DFT results

* Ga2AlPAs2 (P3m1), neutral Al-site vacancy (next to 1 As and 3 P), 48-atom cell: DFT (LDA) (remark: doubtful) total spin magnetic moment of the cell 0.401 Bohr magnetons, maximum atom-resolved spin moment 0.038 Bohr magnetons
* BaCaZnIn (F-43m), (110) facet, 8.3 Å film: DFT-PBEsol work function Φ 3.0 eV
* MgLaRhSi2 (F222): DFT-r2SCAN Debye temperature from elastic wave velocities 414.0 K
* Na4MgSi2Se6 (C2), In on the Si site, 1 in 4: HLE16 calculated widest band gap in the vicinity of the Fermi level 2.134 eV, calculated E_gap (HOMO-LUMO) 0.712 eV; vs lab value: undoped Na4MgSi2Se6 (monoclinic, C2): band gap = 2.85 eV
* NaCeSe2 (R-3m): DFT-r2SCAN E_form -2.0 eV per atom
* CaHOF (Pmn21), (100) facet, 5.3 Å film: DFT-HSE06 CBM depth below vacuum 1.1 eV
* InBiTe2 (R-3m), (11-20) facet, 9.0 Å film: vdW-DF-cx CBM depth below vacuum 4.0 eV
* Ni3AuSn6 (R-3m), (11-20) facet, 8.5 Å film: DFT-PBEsol work function Φ 4.5 eV